First-principles data

According to r2SCAN+rVV10, one CO2 molecule in a-SiO2 (transition-state structure in the ring of 9 Si and 9 O forming one cell's limiting constriction, whose centre lies 2.2 Å from the nearest atom of the undistorted network, shortest contact 2.49 Å from guest C to host O) (remark: a learned potential made the glass) has a maximum guest harmonic frequency in the frozen-host approximation of 2410 cm⁻¹, a 2nd highest harmonic frequency of the guest (host atoms fixed) of 1350 cm⁻¹, a 3rd highest harmonic frequency of the guest (host atoms fixed) of 630 cm⁻¹, a 4th highest harmonic eigenfrequency of the guest with the glass immobilised of 620 cm⁻¹, a 5th highest harmonic eigenfrequency of the guest with the glass immobilised of 290 cm⁻¹ and a 6th highest harmonic eigenfrequency of the guest with the glass immobilised of 210 cm⁻¹.